Calculated properties

* Pd$_{25}$Ta$_{9}$Si$_{2}$ (space group Immm), middle pair: MS-B86bl density of states within about 0.4 eV of the Fermi level 0.417 states/eV per atom
* Sn$_{3}$Mg$_{6}$Ba$_{2}$ (space group P$\bar{6}$2m): HISS density of states within about 0.4 eV of the Fermi level 0.290 states/eV per atom
* Ga$_{9}$Cu$_{2}$Sc$_{3}$ (space group Immm): HISS density of states within about 0.4 eV of the Fermi level 0.269 states/eV per atom
* CoMoV$_{2}$ (space group Fm$\bar{3}$m), neutral vanadium antisite on the Co site, periodic cell with 32 atoms: r2SCAN density of states within about 0.4 eV of the Fermi level 0.768 states/eV per atom, spin polarisation near the Fermi level 28.92 %, net spin moment of the cell 5.289 μB, largest spin moment on one atom 1.572 μB
* Ca8As5Se (space group I-4), Bi substituting for As (site 1 of 2), 1 in 10: SG4 density of states within about 0.4 eV of the Fermi level 0.407 states/eV per atom
* PtSnS$_{2}$Te$_{2}$ (space group P3m1), Ga atom occupying a Sn lattice site, 11.1% Ga substitution: r2SCAN-L density of states within about 0.4 eV of the Fermi level 0.223 states/eV per atom
* Ti$_{3}$CN$_{2}$ (space group P4/nmm), neutral Ti monovacancy (next to 6 N), periodic cell with 48 atoms: HISS density of states within about 0.4 eV of the Fermi level 0.210 states/eV per atom
* ZrRhNiIn (space group F-43m): HSEsol density of states within about 0.4 eV of the Fermi level 0.596 states/eV per atom
* Fe3Ge2 (space group C2/m): PBEsol density of states within about 0.4 eV of the Fermi level 0.765 states/eV per atom, spin polarisation near the Fermi level -44.01 %, largest spin moment on one atom 1.709 μB
* AlAgPdHf (space group F$\bar{4}$3m): HSEsol density of states within about 0.4 eV of the Fermi level 0.308 states/eV per atom
* Al$_{4}$ZnNi (space group Fddd), Sn atom occupying an Al lattice site, site fraction 1/16: AM05 density of states within about 0.4 eV of the Fermi level 0.290 states/eV per atom
* Ti$_{3}$NTe (space group Cmcm), Zr atom occupying a Ti lattice site (site 2 of 2), site fraction 1/18: HSE06 density of states within about 0.4 eV of the Fermi level 0.510 states/eV per atom
* Ni3Cu2Ga (space group P-3m1), Pt substituting for Cu, 1 in 12: PBEsol density of states within about 0.4 eV of the Fermi level 0.565 states/eV per atom
* PtTa$_{4}$ (space group I4/m), neutral Ta antisite on the Pt site, periodic cell with 25 atoms: PBEsol density of states within about 0.4 eV of the Fermi level 0.764 states/eV per atom
* Ca4Mg2Pd5AuAs8 (space group Amm2), close pair: PBEsol density of states within about 0.4 eV of the Fermi level 0.348 states/eV per atom, interaction energy of the pair (negative for attraction) 0.023 eV
* YRhBC (space group P4/nmm), neutral C-on-B antisite, 32-atom cell: optB86b-vdW density of states within about 0.4 eV of the Fermi level 0.418 states/eV per atom